DFT results

KSmSe$_{2}$ (R$\bar{3}$m, rhombohedral), for T = 300 K by r²SCAN+rVV10 => phonon frequency at 50% of cumulative κ$_{lat}$ (grain size 100 nm) 70 cm⁻¹, phonon frequency at 90% of cumulative κ$_{lat}$ (grain size 100 nm) 140 cm⁻¹
MnTi$_{2}$O$_{5}$ (C2/c, monoclinic), for T = 600 K by r²SCAN+U => phonon frequency at 50% of cumulative κ$_{lat}$ (grain size 100 nm) 90 cm⁻¹, phonon frequency at 90% of cumulative κ$_{lat}$ (grain size 100 nm) 348 cm⁻¹
melilite-type Pr$_{2}$Be$_{2}$GeO$_{7}$, for T = 600 K by DFT-r2SCAN => phonon frequency at 50% of cumulative κ$_{lat}$ (grain size 100 nm) 71 cm⁻¹, phonon frequency at 90% of cumulative κ$_{lat}$ (grain size 100 nm) 249 cm⁻¹
CuNi$_{2}$IrO$_{6}$ (R3, rhombohedral), for T = 600 K by r²SCAN+U => phonon frequency at 50% of cumulative κ$_{lat}$ (grain size 100 nm) 82 cm⁻¹, phonon frequency at 90% of cumulative κ$_{lat}$ (grain size 100 nm) 190 cm⁻¹
IrPTe (Pbca, orthorhombic), for T = 300 K by DFT-r2SCAN => phonon frequency at 50% of cumulative κ$_{lat}$ (grain size 100 nm) 91 cm⁻¹, phonon frequency at 90% of cumulative κ$_{lat}$ (grain size 100 nm) 143 cm⁻¹
FrAs4O6Cl (P6/mmm), at 300 K by r²SCAN+rVV10 => phonon frequency at 50% of cumulative κ$_{lat}$ (grain size 100 nm) 143 cm⁻¹, phonon frequency at 90% of cumulative κ$_{lat}$ (grain size 100 nm) 238 cm⁻¹
LiRhS$_{4}$ (P2$_{1}$/c, monoclinic), for T = 600 K by DFT-r2SCAN => phonon frequency at 50% of cumulative κ$_{lat}$ (grain size 100 nm) 100 cm⁻¹, phonon frequency at 90% of cumulative κ$_{lat}$ (grain size 100 nm) 192 cm⁻¹
SrHgO$_{2}$ (R$\bar{3}$m, rhombohedral), for T = 300 K by DFT-r2SCAN => phonon frequency at 50% of cumulative κ$_{lat}$ (grain size 100 nm) 54 cm⁻¹, phonon frequency at 90% of cumulative κ$_{lat}$ (grain size 100 nm) 143 cm⁻¹
MnPdTiSe4 (Cm), at 300 K by DFT-r2SCAN => phonon frequency at 50% of cumulative κ$_{lat}$ (grain size 100 nm) 48 cm⁻¹, phonon frequency at 90% of cumulative κ$_{lat}$ (grain size 100 nm) 139 cm⁻¹
MgNiFe4O8 (C2/m, monoclinic), calculated at 300 K by r²SCAN+U => phonon frequency at 50% of cumulative κ$_{lat}$ (grain size 100 nm) 113 cm⁻¹, phonon frequency at 90% of cumulative κ$_{lat}$ (grain size 100 nm) 266 cm⁻¹
Cu$_{2}$CdGeTe$_{2}$Se$_{2}$ (Fmm2, orthorhombic), for T = 300 K by r²SCAN+rVV10 => phonon frequency at 50% of cumulative κ$_{lat}$ (grain size 100 nm) 37 cm⁻¹, phonon frequency at 90% of cumulative κ$_{lat}$ (grain size 100 nm) 95 cm⁻¹
Al$_{2}$GeS (I$\bar{4}$2d, tetragonal), for T = 300 K by DFT-r2SCAN => phonon frequency at 50% of cumulative κ$_{lat}$ (grain size 100 nm) 80 cm⁻¹, phonon frequency at 90% of cumulative κ$_{lat}$ (grain size 100 nm) 187 cm⁻¹